Calculated properties

1. 4H-SiC(000-1) with single-bilayer steps and hydrogen passivation everywhere but the reaction site, reaction C3H8(g) → CH(CH3)2* + H* (dissociative adsorption) at two neighbouring atoms of a step's edge (bare Si and bare Si), 2.62 nm² slab cell: r²SCAN+rVV10 length of the new C-Si bond in the product 1.95 Å, length of the new H-Si bond in the product 1.50 Å